Q: What does hybrid DFT (HSE06) give for the (311) face of Li2O (lithium oxide) in Fm-3m (t_film = 18.0 Å)?
A: The ionization potential is 5.1 eV.

Task: estimate the HISS result for the (100) surface of Al5P3Sb2 in Imm2 (4.1 Å film).
Answer: ionization potential 6.4 eV